Simulation summary

PBEsol ΔSCF on r²SCAN+rVV10 geometries predicts that a surface Hf atom (bonded to 6 O and H; 1.0 Å below the adsorbate-free surface's top heavy atom) beside reacted Si2H6 (split into H5Si2 (on Hf and O) and H (on Hf)) on bare monoclinic HfO2(001) (coverage 0.95 per nm²) (remark: its lab check passed, but had no case like this; the surface is metastable, as it has a lower form; its calibration, in a metal, may not carry over; other products may be lower; less sure for a transition metal in a compound) has a Hf 4f7/2 BE (vs. E_vac of the adsorbate-free surface, one-point calibration to experiment) of 21.53 eV.